Within DFT (LDA), the Mn1 Sb2 Si1(11-20) surface in P3m1 (6.0-Å-thick slab) is found to have a work function φ of 4.95 eV.
Within DFT-PBE, the (110) surface of MgAg2Al in Fm-3m (6.9 Å film) is found to have a surface energy of 0.80 J m⁻².
Within DFT-PBEsol, an Ag-on-Cu substitution (Ag_Cu) in Cu1 S2 Zn1 in P3m1 (1-in-9 doping, with +2% equibiaxial strain parallel to (0001)) is found to have a density of states N(E) averaged over approximately EF ± 0.4 eV of 0.497 states/eV per atom.
A F-on-O substitution (F_O) (site 2 of 3) in epsilon-MoO3 (4.17% F doping) was studied in DFT-r2SCAN (remark: doubtful: the moment doesn't fit the electron count, so bands are partly filled on this k-mesh), where its total magnetic moment per cell equals 0.556 μ_B and its maximum local spin moment equals 0.062 μ_B.
A neutral vacancy on the Y sublattice (V_Y) (site 2 of 2) in N7 Sc4 Y3 in C2/m (supercell size: 42 atoms, reference: pure elements) was studied in DFT-PBEsol, where its ΔEf equals 8.56 eV.
The (001) surface of HfVO4 in P21 (14.9 Å film) was studied in vdW-DF-cx, where its maximum local spin moment equals 1.076 μ_B.
TiTaMo4 in Amm2 was studied in DFT-PBE, where its density of states N(E) averaged over approximately EF ± 0.4 eV equals 0.718 states/eV per atom.
The (0001) surface of hcp Pb in P63/mmc (8.8 Å film) was studied in DFT-PBE, where its surface energy equals 0.35 J m⁻². When Pb (Fm-3m) is measured, the mean surface energy is 0.56 J/m² (generally measured just below the melting point).
A neutral vacancy on the Si sublattice (V_Si) in Ge1 Si1 in Pmma (+3% biaxial strain in the (010) plane (cubic {110}), 32-atom supercell) was studied in DFT-PBEsol (remark: doubtful), where its total magnetic moment per cell equals 0.370 μ_B and its maximum local spin moment equals 0.044 μ_B.
Within DFT-PBE, a Sb-on-Se substitution (Sb_Se) (site 2 of 3) in S1 Se3 W2 in P3m1 (1 in every 12 substituted) (remark: doubtful: it includes the strain energy of another functional's geometry) is found to have an energy of substitution of 2.24 eV.
the Nb1 O4 V1(100) surface in I-4m2 (5.8-Å-thick slab) was studied in DFT-r2SCAN, where its total magnetic moment per atom equals 0.27 μ_B/atom.
Within SCAN, Ir1 Ru4 in P-3m1 is found to have a density of states N(E) averaged over approximately EF ± 0.4 eV of 0.800 states/eV per atom.
Within DFT-PBE, a neutral vacancy on the Sc sublattice (V_Sc) in In1 O4 Sc1 Zn1 in R3m (28-atom host supercell) is found to have a total magnetic moment per cell of 3 μ_B and a maximum local spin moment of 0.585 μ_B.
the Sn(100) surface in Imma (14.4-Å-thick slab) was studied in DFT-PBEsol, where its work function φ equals 4.01 eV. Experiment gives Sn (I41/amd) a work function of 4.4 eV ((100) face).
Within DFT-PBE, the rock salt SnP(001) surface in Fm-3m (11.2-Å-thick slab) is found to have a density of states N(E) averaged over approximately EF ± 0.2 eV of 0.443 states/eV per atom.
Within DFT-HSE06, MoV3O8 in Cm is found to have a maximum local spin moment of 1.187 μ_B.
the S3 Se2 Zn5(11-20) surface in R3m (7.6-Å-thick slab) was studied in DFT-HSE06, where its theoretical minimum vertical band gap equals 3.582 eV.
Within r²SCAN+rVV10, the Hg1 Pt3(111) surface in Pm-3m (11.6-Å-thick slab) (remark: doubtful: it includes the strain energy of another functional's geometry) is found to have a surface energy of 1.47 J m⁻².
Within DFT-r2SCAN, a neutral vacancy on the As sublattice (V_As) in CuPt-ordered Ga2PAs (supercell size: 28 atoms, reference: pure elements) (remark: doubtful: it includes the strain energy of another functional's geometry) is found to have a ΔEf of 2.93 eV.
Within MACE-MPA-0 (machine-learned potential), a neutral O interstitial defect (O_i) in Al1 Cu1 Ta2 in Pmmm (supercell size: 32 atoms, reference: pure elements) is found to have a ΔEf of -1.65 eV.
MgBe3O4 in P3m1 was studied in DFT-PBE, where its bulk elastic modulus equals 170 GPa.
A neutral vacancy on the Zn sublattice (V_Zn) (site 2 of 3) in Mg2 S5 Zn3 in Cm (30-atom host supercell) was studied in DFT-r2SCAN, where its average outward relaxation of the first-neighbor shell around the defect equals 0.062 Å and its maximum atomic displacement in the host lattice equals 0.141 Å.
Within r²SCAN+D3(BJ), Mo4 S1 Se7 in R3m is found to have a cell volume per atom of 20.1 Å3/atom.
Within DFT (LDA), the Pb1 Si1(11-20) surface in P6_3mc (8.8-Å-thick slab) is found to have an ionisation energy of 4.77 eV.